First-principles data

We ran HSE on a Si dangling bond (backed by three Si, a centre of the Pb family) near the interface of Si(001)/SiO2 system (0.9 Å into the Si from interface 1, total charge 0, reaction: Si• + H2 → Si-H + H) (remark: one path at one site in one model; the released atom ends up bonded, not free; this method missed its lab check) and found that its initial-state energy, E_IS, with the lone neutral dangling bond and H2 in the gas phase as the energy zero is 0.19 eV and its apparent activation energy relative to the separated neutral dangling bond and gas-phase H2 is 0.70 eV.